At the r²SCAN (VASP, on a learned potential's structure, cutoff ev: 450, mesh ang: 45) level, the Σ19(331) coincidence site lattice (CSL) boundary of Cu shows a boundary energy of 0.92 J/m².